DFT results

We ran r2SCAN+rVV10 on cesium magnesium tin telluride (Cs2Mg2SnTe4) in C2/m, #12 and found that its average Bader volume of Cs is 40.3 Å3, its average Bader volume of Mg is 7.4 Å3, its average Bader volume of Sn is 26.6 Å3 and its average Bader volume of Te is 53.4 Å3.

When Cu2AgAu in Fm-3m is calculated with r²SCAN, the average Bader volume of Cu is 11.5 Å3, the average Bader volume of Ag is 15.7 Å3 and the average Bader volume of Au is 19.1 Å3.

When strontium yttrium telluride (SrY5Te6) in C2/m, #12 is calculated with r2SCAN+rVV10, the average Bader volume of Sr is 19.0 Å3, the average Bader volume of Y is 17.6 Å3 and the average Bader volume of Te is 42.0 Å3.

We ran r²SCAN on silver magnesium fluoride (Ag4MgF6) in P4/mnc, #128 and found that its average Bader volume of Ag is 17.9 Å3, its average Bader volume of Mg is 4.2 Å3 and its average Bader volume of F is 12.8 Å3.

When cesium rubidium lutetium telluride (CsRb2LuTe3) in C2/m, #12 is calculated with r2SCAN+rVV10, the average Bader volume of Cs is 42.6 Å3, the average Bader volume of Rb is 32.5 Å3, the average Bader volume of Lu is 18.7 Å3 and the average Bader volume of Te is 64.5 Å3.

We ran r²SCAN on Ag2Pb3Bi7Cu3S16 in P21/m, #11 and found that its average Bader volume of Ag is 21.1 Å3, its average Bader volume of Pb is 23.9 Å3, its average Bader volume of Bi is 22.6 Å3, its average Bader volume of Cu is 14.5 Å3 and its average Bader volume of S is 26.1 Å3.

When LaPO4 (lanthanum phosphate) in Pnma, #62 is calculated with r²SCAN, the average Bader volume of La is 18.2 Å3, the average Bader volume of P is 2.8 Å3 and the average Bader volume of O is 16.3 Å3.

When the La-Ir-Ga compound La3Ir4Ga7 in C2/m, #12 is calculated with r²SCAN, the average Bader volume of La is 20.3 Å3, the average Bader volume of Ir is 24.4 Å3 and the average Bader volume of Ga is 16.0 Å3.